Formula & Symmetry & System & Theory & Result \\
\hline
Pd2SeS3 & Pc & neutral Se vacancy, 24-atom cell & r2SCAN+rVV10 & average outward displacement of the defect's nearest neighbors -0.161 Å; displacement d$_{max}$ of the most displaced host atom 0.471 Å \\
D019 Co$_{3}$Mo & - & Ni-for-Mo substitution (NiMo), 1 in 6 & PBEsol+DMFT & largest local d moment surviving at long times in the paramagnet 0.388 μ_B; largest equal-time local magnetic moment of any d shell 1.774 μ_B \\
RhIn4 & P4/mmm & (001) surface, 17.9 Å film & LDA & work function 4.18 eV \\
Al$_{3}$Fe$_{2}$Re & No. 10 & - & GGA-PBEsol & DOS near E$_{F}$ (about ±0.4 eV) 1.144 states/eV per atom; spin polarization near the Fermi level -29.25 %; highest spin moment of any atom 0.502 μ_B \\